Crystal & Symmetry & Method & Electron eff. mass (ab plane) [m_e] & Electron m* (∥ c) [m_e] \\
\hline
Sc3O3(PO4) & R3m & r2SCAN & 3.6 & 6.7 \\